Calculated properties

When the (110) surface plane of Cu2MgY (Fm-3m) (11.6-Å-thick slab) is calculated with DFT-r2SCAN, the surface energy σ is 1.15 J/m^2. When the (010) surface plane of As2In5Sb3 (Cm) (6.7-Å-thick slab) is calculated with DFT-r2SCAN, the surface energy σ is 0.50 J/m^2. We ran PBEsol+SOC on the (110) surface plane of CrGaIrRu (F-43m) (6.3-Å-thick slab) (remark: not the ground state) and found that its surface energy σ is 2.42 J/m^2. When the (11-20) surface plane of AuY3Zn2 (P-3m1) (7.5-Å-thick slab) is calculated with DFT-PBEsol, the surface energy σ is 1.16 J/m^2. When the (10-10) surface plane of Ga3RuSr2 (P63/mmc) (5.0-Å-thick slab) is calculated with DFT-PBEsol, the surface energy σ is 0.74 J/m^2. When the (001) surface of UWC2 (Pnma) (16.5 Å film) is calculated with DFT-PBEsol, the surface energy σ is 3.42 J/m^2. We ran SevenNet-0 (machine-learned potential) on the (11-20) surface plane of Mo3Ta4 (R3m) (6.8-Å-thick slab) and found that its surface energy σ is 2.54 J/m^2. When the (101) surface plane of Au2Sn (I4/mmm) (13.6-Å-thick slab) is calculated with DFT (LDA) (remark: doubtful: it includes the strain energy of another functional's geometry), the surface energy σ is 0.83 J/m^2.